Relaxed structures from a DFT study of a regular Si-O bond near the interface of Si4O5N2 on Si(001)

They can include metastable forms and reference structures, such as a clean host or a free molecule. Learned potentials proposed many of the starting structures, and made any amorphous part.

A reaction's end (H8N22O55Si154), relaxed in r2SCAN:
239
Lattice="11.5491 0 0 0 11.5491 0 -0.5436 -0.5228 28.8671" pbc="T T T"
O 10.907 7.285 0.153
O 0.397 11.348 0.298
O 3.305 11.321 0.321
Si 10.302 11.415 0.495
Si 9.297 3.839 0.565
O 5.151 6.02 0.59
Si 4.573 7.53 0.649
Si 4.947 11.247 0.624
Si 2.196 3.555 0.654
Si 5.195 3.28 0.824
Si 9.465 7.441 0.996
Si 2.272 7.585 1.009
Si 1.847 11.349 1.118
Si 9.561 1.785 1.808
O 5.552 8.068 1.837
Si 5.471 5.232 2.035
Si 1.792 5.524 2.019
Si 9.551 9.574 1.953
Si 5.485 1.453 2.133
Si 1.838 1.824 2.231
Si 9.377 5.512 2.225
Si 5.533 9.659 2.285
Si 1.818 9.419 2.374
Si 7.583 1.718 3.26
Si 11.352 1.856 3.409
Si 7.389 5.602 3.415
Si 11.402 5.557 3.425
Si 7.616 9.649 3.386
Si 3.648 5.558 3.503
Si 11.337 9.452 3.508
Si 3.697 1.721 3.629
Si 3.687 9.563 3.737
Si 7.495 3.647 4.732
Si 7.497 7.608 4.702
Si 7.582 -0.069 4.815
Si 11.353 7.497 4.809
Si 11.361 11.445 4.779
Si 3.697 3.684 4.912
Si 11.377 3.701 4.856
Si 3.696 7.511 4.872
Si 3.639 11.445 5.05
Si 9.405 7.532 6.134
Si 9.476 -0.107 6.19
Si 1.744 3.682 6.234
Si 5.642 3.671 6.213
Si 9.413 3.7 6.161
Si 1.733 7.533 6.184
Si 5.639 7.555 6.182
Si 5.657 11.425 6.219
Si 1.665 11.434 6.251
Si 9.417 5.629 7.539
Si 1.706 9.475 7.534
Si 5.616 9.481 7.55
Si 9.443 9.478 7.508
Si 1.722 1.781 7.61
Si 5.625 1.766 7.591
Si 9.453 1.793 7.569
Si 1.743 5.628 7.576
Si 5.647 5.626 7.55
Si 3.678 1.755 8.919
Si 7.535 1.761 8.942
Si 3.697 5.635 8.913
Si 7.532 5.632 8.948
Si 11.353 5.633 8.925
Si 3.647 9.498 8.869
Si 7.537 9.492 8.908
Si 11.355 9.487 8.903
Si 11.363 1.782 8.958
Si -0.176 -0.159 10.311
Si 3.659 -0.165 10.282
Si 7.523 -0.157 10.319
Si -0.176 3.699 10.294
Si 3.684 3.68 10.259
Si 7.521 3.684 10.275
Si -0.175 7.589 10.272
Si 3.66 7.599 10.252
Si 7.531 7.585 10.279
Si 9.436 3.649 11.617
Si 1.771 3.664 11.635
Si 5.597 3.69 11.628
Si 9.461 7.611 11.629
Si 5.582 7.665 11.608
Si 1.763 -0.166 11.686
Si 5.564 -0.155 11.661
Si 9.454 -0.15 11.682
Si 1.748 7.565 11.654
Si 9.478 5.619 12.843
Si 5.536 5.701 12.847
Si 5.562 1.764 13.017
Si 1.755 5.592 12.963
Si 1.746 1.761 13.059
Si 9.442 1.766 13.056
Si 1.804 9.468 13.08
Si 5.615 9.529 13.111
Si 9.448 9.5 13.075
Si 7.513 5.78 14.044
Si -0.215 5.445 14.248
Si 3.694 5.68 14.31
Si -0.184 1.715 14.441
Si 7.479 1.731 14.384
Si 3.674 1.819 14.438
Si -0.152 9.428 14.398
Si 3.714 9.467 14.529
Si 7.555 9.633 14.516
Si 7.326 3.865 15.291
Si -0.127 7.372 15.526
Si 7.527 7.556 15.591
Si 3.611 3.815 15.75
Si -0.181 -0.23 15.811
Si 3.738 -0.093 15.821
Si -0.266 3.62 15.835
Si 3.733 7.481 15.875
Si 7.622 -0.006 16.061
Si 9.066 3.867 16.752
Si 5.622 4.45 16.808
Si 9.485 7.093 16.775
Si 1.681 6.889 16.928
Si 1.75 0.181 17.03
H 1.731 1.679 17.043
Si 5.779 6.805 16.95
Si 1.699 4.382 17.062
Si 5.582 -0.033 17.319
N 9.286 5.437 17.412
Si 9.685 -0.03 17.479
O 8.303 2.769 17.787
O 1.364 7.854 18.229
O 5.361 10.117 18.216
N 5.653 1.348 18.442
O 6.038 3.959 18.36
N 9.768 7.643 18.416
O 10.251 1.127 18.532
O 1.977 3.721 18.549
O 6.28 6.983 18.51
O 9.475 10.245 18.466
Si 6.904 2.605 18.619
Si 9.699 6.014 18.947
Si 1.846 -0.047 19.367
Si 9.387 8.946 19.425
O 11.132 5.45 19.456
N 3.56 -0.096 19.628
O 3.413 8.671 19.562
Si 4.425 9.945 19.558
Si 1.803 8.382 19.687
Si 4.542 1.324 19.808
Si 7.142 7.074 19.884
Si 10.873 1.33 20.038
N 1.052 1.495 19.955
Si 1.925 3.048 20.028
N 7.799 8.677 20.019
O 7.41 2.323 20.119
N 8.481 5.929 20.122
N 1.185 9.997 20.058
N 3.499 2.558 20.563
O 1.358 7.107 20.678
O 7.549 -0.295 20.823
Si 0.442 5.708 20.817
O 10.371 9.031 20.766
O 5.406 9.705 20.819
O 10.607 0.001 20.911
O 10.153 2.509 20.893
H 6.143 6.863 20.931
O 1.329 4.305 20.972
Si 7.01 9.75 21.077
Si -0.103 10.199 21.186
Si 7.048 1.198 21.254
H 4.881 4.402 21.339
N 5.367 1.173 21.36
Si 9.01 5.644 21.729
N 10.747 5.878 22.024
H 2.886 0.6 22.088
Si 3.895 1.667 22.098
O 8.644 4.157 22.228
O 5.284 4.471 22.212
Si 9.264 2.674 22.266
H 5.246 5.409 22.436
O 8.013 1.651 22.466
O 8.092 6.693 22.555
O 7.296 9.266 22.612
O 0.537 10.373 22.675
Si 7.226 7.811 23.321
O 5.635 7.392 23.368
O 10.198 2.445 23.557
O 3.955 2.052 23.679
H 1.249 4.724 23.734
Si 10.957 6.164 23.714
O 10.796 7.75 24.062
Si 1.012 10.889 24.166
H 7.016 4.424 24.284
N 0.858 5.462 24.305
O 3.226 8.088 24.336
O 2.522 -0.077 24.368
O 9.645 5.537 24.455
O 0.063 0.553 24.638
Si 4.702 7.507 24.697
Si 3.583 1.032 24.926
Si 10.492 1.669 24.939
N 7.831 7.745 24.92
N 7.096 4.949 25.147
N 0.878 9.481 25.128
Si 8.376 6.075 25.311
Si 10.903 8.754 25.338
O 4.915 0.259 25.428
O 4.588 6.023 25.377
O 9.788 9.916 25.427
Si 2.195 8.498 25.544
O 9.208 0.923 25.59
N 5.378 8.618 25.819
O 11.001 2.784 25.98
Si 1.347 5.543 25.961
Si 7.06 8.829 26.036
N 7.274 10.55 26.026
O 3.026 1.932 26.152
Si 5.727 5.134 26.158
O 1.811 7.071 26.215
Si 8.901 11.019 26.237
O 2.471 4.458 26.388
Si 5.934 -0.084 26.658
O 10.874 7.908 26.711
O 2.959 9.375 26.655
N 5.093 3.665 26.791
N 8.862 6.143 26.937
Si 3.398 3.279 27.013
N 0.003 5.253 27.005
Si 4.454 9.099 27.173
O 6.493 1.294 27.306
Si -0.396 3.614 27.349
O 6.289 6.023 27.409
Si 10.451 6.504 27.416
O 7.451 8.372 27.552
O 9.23 11.017 27.829
Si 6.077 2.75 27.926
Si 7.62 6.784 27.943
N 5.102 10.533 27.884
O 0.721 2.828 28.202
O 4.379 7.882 28.216
O 9.889 3.597 28.322
O 7.43 3.447 28.475
H 1.205 7.307 28.523
N 3.189 2.987 28.732

A reaction's end (H8N22O55Si154), relaxed in r2SCAN:
239
Lattice="11.5491 0 0 0 11.5491 0 -0.5436 -0.5228 28.8671" pbc="T T T"
O 10.909 7.289 0.159
O 0.398 11.35 0.3
O 3.305 11.322 0.325
Si 10.303 11.418 0.498
Si 9.297 3.84 0.568
O 5.142 6.02 0.596
Si 4.948 11.249 0.626
Si 2.193 3.556 0.66
Si 4.572 7.533 0.653
Si 5.192 3.279 0.829
Si 9.467 7.446 1.003
Si 2.271 7.587 1.014
Si 1.847 11.35 1.121
Si 9.562 1.787 1.812
O 5.554 8.069 1.838
Si 5.469 5.232 2.039
Si 1.792 5.525 2.024
Si 9.552 9.578 1.958
Si 5.485 1.453 2.138
Si 1.837 1.824 2.236
Si 9.379 5.514 2.227
Si 5.534 9.66 2.287
Si 1.818 9.421 2.378
Si 7.583 1.718 3.264
Si 11.352 1.856 3.413
Si 7.389 5.601 3.416
Si 11.402 5.557 3.429
Si 7.617 9.65 3.389
Si 3.647 5.558 3.508
Si 11.338 9.453 3.513
Si 3.697 1.72 3.633
Si 3.688 9.563 3.739
Si 7.495 3.647 4.735
Si 7.497 7.607 4.705
Si 7.582 -0.069 4.819
Si 11.353 7.497 4.813
Si 11.361 11.445 4.784
Si 3.697 3.683 4.917
Si 11.377 3.701 4.86
Si 3.696 7.511 4.875
Si 3.64 11.444 5.053
Si 9.405 7.53 6.138
Si 9.476 -0.108 6.194
Si 1.744 3.681 6.238
Si 5.643 3.67 6.217
Si 9.413 3.699 6.164
Si 1.733 7.532 6.188
Si 5.639 7.554 6.185
Si 5.657 11.424 6.222
Si 1.665 11.433 6.255
Si 9.417 5.628 7.542
Si 1.707 9.473 7.537
Si 9.443 9.477 7.512
Si 1.722 1.779 7.614
Si 5.625 1.765 7.594
Si 9.453 1.791 7.572
Si 1.743 5.627 7.579
Si 5.648 5.625 7.553
Si 5.616 9.48 7.553
Si 3.679 1.753 8.922
Si 7.535 1.759 8.945
Si 3.697 5.633 8.917
Si 11.353 5.631 8.928
Si 3.647 9.495 8.872
Si 7.537 9.489 8.912
Si 11.355 9.484 8.906
Si 11.363 1.779 8.961
Si 7.532 5.63 8.951
Si -0.176 -0.161 10.314
Si 3.659 -0.168 10.285
Si 7.523 -0.16 10.322
Si -0.176 3.696 10.296
Si 3.684 3.678 10.262
Si 7.521 3.682 10.278
Si -0.175 7.587 10.275
Si 3.66 7.596 10.256
Si 7.531 7.583 10.282
Si 9.436 3.645 11.62
Si 1.771 3.66 11.638
Si 5.597 3.686 11.632
Si 9.462 7.607 11.632
Si 5.583 7.661 11.612
Si 1.763 -0.169 11.689
Si 5.564 -0.159 11.665
Si 9.455 -0.154 11.685
Si 1.747 7.561 11.657
Si 9.479 5.615 12.845
Si 5.537 5.697 12.851
Si 5.563 1.76 13.02
Si 1.754 5.589 12.965
Si 1.746 1.757 13.062
Si 9.442 1.762 13.059
Si 1.804 9.464 13.082
Si 5.615 9.525 13.114
Si 9.448 9.496 13.078
Si 7.515 5.774 14.047
Si -0.216 5.439 14.252
Si 3.693 5.676 14.313
Si -0.184 1.711 14.444
Si 7.48 1.726 14.386
Si 3.674 1.814 14.441
Si -0.152 9.422 14.401
Si 3.713 9.464 14.532
Si 7.556 9.628 14.519
Si 7.326 3.859 15.294
Si -0.127 7.366 15.529
Si 7.528 7.551 15.592
Si -0.181 -0.235 15.813
Si 3.738 -0.097 15.825
Si -0.268 3.614 15.839
Si 3.609 3.81 15.751
Si 3.731 7.477 15.877
Si 7.622 -0.012 16.064
Si 9.064 3.857 16.759
Si 5.619 4.447 16.807
Si 9.485 7.086 16.776
Si 5.778 6.801 16.949
Si 1.681 6.882 16.932
Si 1.749 0.175 17.033
H 1.731 1.674 17.046
Si 1.698 4.375 17.067
Si 5.583 -0.039 17.323
N 9.287 5.43 17.416
Si 9.684 -0.037 17.48
O 8.3 2.763 17.798
O 1.364 7.846 18.234
O 5.363 10.109 18.216
N 5.655 1.339 18.449
O 6.036 3.957 18.356
N 9.771 7.636 18.417
O 10.246 1.12 18.535
O 6.283 6.979 18.509
O 9.476 10.238 18.467
Si 6.895 2.602 18.621
O 1.973 3.714 18.553
Si 9.703 6.008 18.948
Si 1.847 -0.055 19.37
Si 9.39 8.94 19.426
O 11.133 5.443 19.464
N 3.56 -0.109 19.626
O 3.415 8.662 19.565
Si 4.426 9.936 19.558
Si 1.806 8.374 19.691
Si 4.538 1.315 19.814
Si 7.143 7.07 19.881
Si 10.874 1.321 20.039
N 1.05 1.487 19.956
Si 1.93 3.039 20.032
N 7.801 8.67 20.019
O 7.387 2.343 20.136
N 8.485 5.927 20.126
N 1.185 9.988 20.06
N 3.494 2.537 20.564
O 1.361 7.099 20.683
O 7.555 -0.297 20.814
Si 0.449 5.699 20.821
O 10.371 9.024 20.769
O 5.41 9.696 20.818
O 10.606 -0.007 20.914
O 10.151 2.501 20.894
H 6.145 6.838 20.929
O 1.328 4.294 20.978
Si 7.013 9.747 21.075
Si -0.102 10.193 21.188
Si 7.042 1.187 21.252
N 5.365 1.151 21.365
Si 9.026 5.655 21.731
H 6.427 4.177 21.932
N 10.753 5.874 22.033
H 2.896 0.596 22.099
Si 3.898 1.671 22.099
O 8.629 4.157 22.201
Si 9.262 2.672 22.264
H 5.338 5.126 22.418
O 8.006 1.654 22.463
O 5.66 4.223 22.515
O 8.087 6.688 22.556
O 7.307 9.268 22.61
O 0.539 10.368 22.677
Si 7.229 7.815 23.325
O 5.639 7.403 23.372
O 10.187 2.461 23.561
O 3.944 2.062 23.68
Si 10.96 6.165 23.724
H 1.211 4.686 23.76
O 10.804 7.751 24.069
Si 1.012 10.893 24.167
H 6.919 4.514 24.267
N 0.86 5.46 24.31
O 3.229 8.092 24.339
O 2.519 -0.071 24.376
O 9.64 5.539 24.453
O 0.057 0.56 24.624
Si 4.706 7.511 24.7
Si 3.581 1.04 24.927
Si 10.491 1.676 24.94
N 7.839 7.752 24.921
N 0.878 9.488 25.132
N 7.094 4.954 25.168
Si 8.373 6.076 25.318
Si 10.904 8.759 25.344
O 4.914 0.266 25.429
O 4.591 6.028 25.384
O 9.79 9.921 25.429
Si 2.196 8.503 25.546
O 9.21 0.929 25.594
N 5.382 8.621 25.823
O 11.008 2.789 25.978
Si 1.346 5.547 25.967
Si 7.064 8.834 26.038
N 7.274 10.556 26.027
O 3.026 1.939 26.156
Si 5.729 5.146 26.178
O 1.805 7.077 26.213
Si 8.902 11.024 26.239
O 2.47 4.464 26.397
Si 5.933 -0.078 26.659
O 10.871 7.912 26.717
O 2.961 9.378 26.657
N 5.09 3.674 26.804
N 8.861 6.146 26.943
Si 3.399 3.283 27.021
N 0.001 5.256 27.011
Si 4.455 9.102 27.176
O 6.492 1.299 27.308
Si -0.396 3.616 27.352
O 6.285 6.03 27.436
Si 10.45 6.508 27.422
O 7.456 8.379 27.554
O 9.231 11.021 27.832
Si 6.075 2.753 27.932
N 5.103 10.538 27.886
Si 7.622 6.792 27.951
O 0.718 2.831 28.208
O 4.376 7.886 28.221
O 9.883 3.593 28.317
O 7.426 3.45 28.485
H 1.205 7.308 28.527
N 3.186 2.986 28.738

A reaction's end (H8N22O55Si154), relaxed in r2SCAN:
239
Lattice="11.5491 0 0 0 11.5491 0 -0.5436 -0.5228 28.8671" pbc="T T T"
O 10.93 7.275 0.179
O 0.395 11.341 0.294
O 3.301 11.311 0.316
Si 10.3 11.403 0.497
Si 2.194 3.53 0.644
Si 9.303 3.817 0.582
O 5.13 5.997 0.594
Si 4.941 11.222 0.622
Si 4.563 7.512 0.656
Si 5.197 3.253 0.835
Si 9.483 7.431 1.018
Si 2.265 7.578 1.017
Si 1.844 11.339 1.116
Si 9.56 1.771 1.818
O 5.552 8.051 1.837
Si 5.464 5.215 2.038
Si 1.786 5.509 2.01
Si 9.551 9.57 1.959
Si 5.482 1.429 2.139
Si 1.833 1.814 2.231
Si 9.373 5.499 2.234
Si 5.528 9.643 2.283
Si 1.814 9.415 2.378
Si 7.578 1.717 3.263
Si 11.351 1.857 3.413
Si 7.38 5.604 3.413
Si 11.402 5.554 3.424
Si 7.611 9.651 3.384
Si 3.64 5.553 3.5
Si 11.335 9.459 3.513
Si 3.694 1.72 3.629
Si 3.684 9.564 3.737
Si 7.489 3.653 4.731
Si 7.489 7.612 4.699
Si 7.575 -0.065 4.814
Si 11.35 7.5 4.806
Si 11.359 11.452 4.784
Si 3.693 3.687 4.912
Si 11.375 3.706 4.858
Si 3.692 7.511 4.867
Si 3.637 11.448 5.049
Si 9.399 7.544 6.127
Si 5.652 -0.109 6.22
Si 9.469 -0.091 6.185
Si 1.741 3.697 6.234
Si 5.638 3.687 6.213
Si 9.407 3.716 6.156
Si 1.73 7.546 6.179
Si 5.632 7.569 6.181
Si 1.665 -0.1 6.25
Si 9.411 5.648 7.534
Si 1.706 9.491 7.526
Si 5.61 9.498 7.548
Si 9.433 9.496 7.495
Si 1.721 1.799 7.608
Si 5.62 1.786 7.59
Si 9.445 1.812 7.562
Si 1.739 5.647 7.574
Si 5.641 5.644 7.551
Si 3.675 1.787 8.918
Si 7.531 1.79 8.939
Si 11.357 1.811 8.944
Si 3.69 5.663 8.915
Si 7.528 5.66 8.947
Si 11.346 5.665 8.917
Si 3.642 9.525 8.868
Si 7.533 9.517 8.902
Si 11.347 9.518 8.878
Si -0.182 -0.131 10.287
Si 3.652 -0.131 10.277
Si 7.52 -0.128 10.312
Si -0.182 3.729 10.279
Si 3.676 3.712 10.263
Si 7.517 3.714 10.274
Si -0.185 7.634 10.251
Si 3.655 7.63 10.255
Si 7.528 7.617 10.277
Si 1.754 3.702 11.631
Si 5.593 3.734 11.627
Si 9.438 3.688 11.61
Si 1.726 7.617 11.636
Si 5.582 7.706 11.609
Si 9.464 7.66 11.62
Si 1.746 -0.124 11.666
Si 5.56 -0.114 11.652
Si 9.459 -0.112 11.665
Si 9.495 5.666 12.823
Si 1.719 5.649 12.935
Si 5.542 5.745 12.853
Si 5.557 1.807 13.008
Si 9.451 1.801 13.042
Si 1.716 1.792 13.05
Si 1.8 9.522 13.064
Si 5.609 9.58 13.106
Si 9.444 9.553 13.07
Si 7.545 5.843 14.026
Si -0.226 5.48 14.265
Si 3.653 5.76 14.26
Si 7.491 1.785 14.355
Si 3.649 1.857 14.403
Si -0.151 9.473 14.386
Si -0.203 1.762 14.467
Si 3.704 9.532 14.522
Si 7.549 9.715 14.511
Si 7.366 3.913 15.248
Si -0.113 7.425 15.516
Si 3.539 3.875 15.648
Si 7.548 7.637 15.563
Si -0.192 -0.203 15.825
Si 3.743 -0.029 15.82
Si -0.299 3.662 15.885
Si 3.723 7.544 15.854
Si 7.6 0.091 16.066
Si 5.563 4.526 16.587
Si 9.014 3.966 16.824
Si 9.501 7.202 16.768
Si 1.689 6.922 16.923
Si 5.789 6.86 16.875
Si 1.747 0.218 17.02
H 1.703 1.716 17.05
Si 1.709 4.412 17.076
Si 5.569 0.128 17.35
N 9.325 5.553 17.381
Si 9.647 -0.02 17.476
O 8.241 3.078 18.003
O 5.865 4.085 18.118
O 1.355 7.876 18.229
O 5.419 10.261 18.255
N 5.53 1.549 18.41
O 6.322 6.963 18.441
N 9.784 7.733 18.422
O 9.346 10.313 18.52
O 10.146 1.164 18.581
O 2.055 3.747 18.558
Si 6.774 2.873 18.782
Si 9.749 6.091 18.925
Si 1.851 -0.029 19.351
H 8.562 1.329 19.398
O 11.18 5.522 19.437
O 3.417 8.729 19.496
Si 9.334 8.987 19.461
Si 4.438 10 19.549
N 3.551 -0.061 19.623
O 7.655 1.501 19.715
Si 1.816 8.418 19.673
Si 4.525 1.379 19.78
Si 7.147 7.012 19.839
N 1.07 1.534 19.926
Si 10.915 1.37 20.039
Si 1.966 3.083 20.044
N 8.538 5.934 20.097
N 7.767 8.613 20.068
N 1.179 10.023 20.056
O 6.599 3.476 20.322
H 5.973 4.204 20.36
N 3.499 2.541 20.642
O 1.388 7.152 20.686
Si 0.474 5.752 20.812
O 10.335 9.091 20.787
O 5.376 9.685 20.831
O 10.64 0.053 20.922
O 10.162 2.55 20.864
H 6.139 6.705 20.863
O 1.351 4.341 20.969
Si 7.1 0.996 21.229
Si 6.956 9.599 21.186
Si -0.104 10.226 21.191
O 7.647 11.038 21.167
N 5.425 1.115 21.28
Si 9.05 5.647 21.705
N 10.777 5.891 22.025
H 3.002 0.449 22.098
Si 3.953 1.562 22.084
Si 9.283 2.69 22.247
O 8.696 4.175 22.247
O 7.988 1.727 22.345
O 8.092 6.63 22.555
O 7.164 9.106 22.71
O 0.533 10.378 22.684
O 5.605 7.204 23.417
Si 7.174 7.65 23.377
O 10.184 2.377 23.54
O 4.018 1.991 23.656
H 1.337 4.785 23.71
Si 10.966 6.136 23.728
O 10.786 7.718 24.079
Si 1.012 10.868 24.182
N 0.866 5.437 24.323
O 2.522 -0.093 24.369
H 7.085 4.29 24.389
O 3.22 8.013 24.354
O 9.668 5.491 24.482
O 0.065 0.527 24.675
Si 4.685 7.414 24.732
Si 3.604 0.998 24.92
Si 10.476 1.633 24.944
N 7.819 7.651 24.957
N 0.881 9.447 25.127
N 7.118 4.884 25.206
O 4.925 0.217 25.432
Si 8.402 6.01 25.357
Si 10.905 8.722 25.35
O 9.786 9.879 25.434
O 4.579 5.956 25.462
O 9.186 0.88 25.575
Si 2.194 8.46 25.554
N 5.374 8.561 25.82
O 10.951 2.766 25.982
Si 1.356 5.513 25.979
Si 7.056 8.77 26.043
N 7.271 10.495 26.028
O 3.041 1.913 26.129
Si 5.745 5.084 26.212
O 1.813 7.042 26.247
Si 8.892 10.978 26.239
O 2.479 4.425 26.399
O 2.962 9.354 26.648
Si 5.94 -0.132 26.664
O 10.881 7.883 26.727
N 5.107 3.61 26.812
Si 3.408 3.244 27.02
N 0.011 5.223 27.018
N 8.885 6.101 26.978
Si 4.453 9.062 27.171
O 6.5 1.242 27.319
Si -0.398 3.585 27.354
Si 10.472 6.481 27.445
O 6.311 5.975 27.457
O 7.452 8.335 27.564
O 9.225 10.999 27.83
Si 6.089 2.696 27.946
N 5.101 10.493 27.885
Si 7.638 6.755 27.972
O 0.735 2.791 28.178
O 4.367 7.848 28.215
O 9.913 3.578 28.36
O 7.448 3.397 28.473
H 1.209 7.31 28.529
N 3.194 2.95 28.734

A reaction's end (H8N22O55Si154), relaxed in HSE06:
239
Lattice="11.5491 0 0 0 11.5491 0 -0.5436 -0.5228 28.8671" pbc="T T T"
O 10.911 7.276 0.151
O 3.301 11.317 0.341
O 0.393 11.35 0.323
Si 10.301 11.416 0.517
Si 9.299 3.828 0.569
O 5.144 6.027 0.614
Si 4.941 11.246 0.631
Si 2.194 3.562 0.665
Si 4.573 7.537 0.674
Si 5.179 3.287 0.83
Si 9.474 7.441 0.994
Si 2.273 7.583 1.037
Si 1.845 11.35 1.134
Si 9.566 1.785 1.827
O 5.553 8.072 1.858
Si 1.798 5.522 2.043
Si 9.557 9.571 1.966
Si 5.48 1.457 2.136
Si 5.465 5.234 2.05
Si 1.843 1.827 2.241
Si 9.383 5.51 2.224
Si 5.533 9.662 2.298
Si 1.817 9.421 2.392
Si 7.582 1.717 3.265
Si 11.358 1.857 3.421
Si 7.394 5.597 3.419
Si 11.402 5.555 3.434
Si 7.62 9.647 3.393
Si 3.649 5.559 3.522
Si 11.337 9.451 3.523
Si 3.7 1.721 3.639
Si 3.688 9.565 3.749
Si 7.498 3.644 4.737
Si 7.5 7.605 4.705
Si 7.584 -0.069 4.819
Si 11.355 7.493 4.818
Si 11.364 11.446 4.788
Si 3.702 3.682 4.924
Si 11.379 3.701 4.867
Si 3.699 7.513 4.883
Si 3.642 11.446 5.06
Si 9.406 7.529 6.139
Si 9.478 -0.107 6.194
Si 1.747 3.681 6.241
Si 5.647 3.669 6.22
Si 9.414 3.697 6.166
Si 1.735 7.531 6.191
Si 5.644 7.554 6.187
Si 5.661 11.423 6.223
Si 1.666 11.433 6.257
Si 9.419 5.627 7.541
Si 1.709 9.473 7.537
Si 9.445 9.477 7.509
Si 1.724 1.779 7.614
Si 5.629 1.764 7.595
Si 9.455 1.791 7.572
Si 1.746 5.627 7.58
Si 5.651 5.625 7.553
Si 5.62 9.48 7.552
Si 3.681 1.752 8.919
Si 7.539 1.758 8.944
Si 3.7 5.633 8.915
Si 7.535 5.63 8.949
Si 11.355 5.631 8.925
Si 3.65 9.496 8.868
Si 7.54 9.49 8.909
Si 11.357 9.485 8.902
Si 11.365 1.779 8.959
Si -0.173 -0.162 10.31
Si 3.662 -0.169 10.281
Si 7.527 -0.161 10.319
Si -0.172 3.697 10.292
Si 3.687 3.677 10.256
Si 7.524 3.682 10.273
Si -0.172 7.588 10.269
Si 3.662 7.597 10.251
Si 7.534 7.583 10.278
Si 9.44 3.646 11.613
Si 1.774 3.661 11.63
Si 5.6 3.684 11.623
Si 1.749 7.563 11.65
Si 9.465 7.61 11.625
Si 5.585 7.663 11.604
Si 1.766 -0.169 11.684
Si 5.567 -0.16 11.659
Si 9.459 -0.153 11.68
Si 9.485 5.616 12.834
Si 5.539 5.695 12.836
Si 5.566 1.76 13.011
Si 1.758 5.591 12.955
Si 1.749 1.759 13.053
Si 9.446 1.764 13.05
Si 1.806 9.464 13.076
Si 5.618 9.524 13.107
Si 9.451 9.497 13.072
Si 7.517 5.775 14.027
Si -0.211 5.443 14.241
Si 3.699 5.674 14.297
Si -0.18 1.716 14.432
Si 7.483 1.726 14.375
Si 3.677 1.814 14.429
Si -0.15 9.424 14.395
Si 3.716 9.461 14.522
Si 7.558 9.629 14.511
Si 7.332 3.863 15.277
Si -0.122 7.366 15.522
Si 7.533 7.544 15.573
Si 3.612 3.812 15.734
Si -0.18 -0.228 15.8
Si 3.735 -0.097 15.81
Si -0.265 3.62 15.825
Si 3.741 7.47 15.859
Si 7.62 -0.009 16.053
Si 9.064 3.861 16.745
Si 5.623 4.448 16.784
Si 9.485 7.077 16.763
Si 5.788 6.798 16.935
Si 1.693 6.877 16.913
Si 1.749 0.191 17.015
H 1.731 1.691 17.009
Si 1.703 4.374 17.049
Si 5.575 -0.034 17.311
N 9.292 5.428 17.412
Si 9.685 -0.032 17.467
O 8.293 2.758 17.769
O 1.393 7.835 18.22
O 5.357 10.119 18.203
O 6.033 3.95 18.329
N 5.647 1.343 18.431
N 9.758 7.639 18.399
O 9.477 10.236 18.44
O 10.243 1.116 18.53
O 1.973 3.717 18.536
O 6.3 6.982 18.49
Si 6.892 2.599 18.597
Si 9.7 6.017 18.942
Si 1.849 -0.047 19.352
Si 9.392 8.946 19.407
O 11.128 5.461 19.462
Si 4.427 9.948 19.547
N 3.56 -0.1 19.609
O 3.423 8.67 19.561
Si 1.817 8.375 19.675
Si 4.535 1.323 19.797
N 1.05 1.492 19.936
Si 7.152 7.084 19.866
Si 10.877 1.317 20.03
Si 1.927 3.046 20.015
N 7.806 8.684 20.008
N 1.196 9.991 20.038
O 7.385 2.338 20.108
N 8.487 5.943 20.123
N 3.486 2.537 20.551
O 1.366 7.107 20.67
O 10.384 9.028 20.739
O 7.553 -0.293 20.821
Si 0.45 5.712 20.812
O 5.414 9.71 20.802
O 10.624 -0.013 20.9
O 10.155 2.483 20.899
H 6.147 6.861 20.91
O 1.325 4.303 20.957
Si 7.013 9.752 21.068
Si 7.039 1.196 21.234
Si -0.087 10.188 21.169
N 5.362 1.167 21.342
Si 9.029 5.664 21.727
H 6.286 4.22 21.841
N 10.757 5.893 22.027
H 2.9 0.583 22.08
Si 3.892 1.665 22.081
O 8.651 4.162 22.186
Si 9.261 2.671 22.261
O 7.993 1.67 22.446
O 5.595 4.284 22.505
H 5.292 5.194 22.453
O 8.08 6.69 22.551
O 7.296 9.262 22.598
O 0.551 10.356 22.66
Si 7.219 7.814 23.318
O 5.631 7.407 23.373
O 10.164 2.446 23.57
O 3.948 2.046 23.663
H 1.221 4.709 23.74
Si 10.955 6.173 23.721
O 10.798 7.752 24.079
Si 1.01 10.884 24.152
H 6.919 4.517 24.267
N 0.848 5.458 24.307
O 3.23 8.083 24.346
O 2.509 -0.062 24.365
O 9.63 5.549 24.437
O 0.041 0.541 24.602
Si 4.708 7.51 24.707
Si 3.582 1.037 24.916
Si 10.486 1.658 24.941
N 7.825 7.754 24.915
N 0.881 9.482 25.124
N 7.095 4.956 25.166
Si 8.369 6.083 25.307
O 4.904 0.253 25.427
O 4.603 6.03 25.391
Si 10.908 8.755 25.354
Si 2.194 8.492 25.547
O 9.787 9.906 25.463
O 9.215 0.912 25.61
N 5.376 8.619 25.833
O 11.017 2.761 25.983
Si 1.34 5.537 25.961
Si 7.057 8.833 26.04
N 7.269 10.554 26.04
O 3.041 1.946 26.142
Si 5.737 5.146 26.183
O 1.801 7.065 26.209
Si 8.899 11.014 26.262
O 2.466 4.458 26.387
Si 5.919 -0.086 26.66
O 10.89 7.902 26.721
O 2.955 9.357 26.665
N 5.092 3.679 26.81
N 8.866 6.155 26.929
Si 3.4 3.286 27.015
N -0.006 5.241 27
Si 4.449 9.095 27.187
O 6.463 1.295 27.309
Si -0.404 3.603 27.349
O 6.298 6.021 27.442
Si 10.455 6.5 27.416
O 7.455 8.374 27.55
Si 6.064 2.749 27.937
Si 7.632 6.791 27.943
N 5.09 10.533 27.89
O 9.223 11.017 27.854
O 0.703 2.839 28.229
O 4.374 7.892 28.244
O 9.865 3.576 28.299
O 7.416 3.42 28.509
H 1.211 7.287 28.546
N 3.179 2.994 28.732
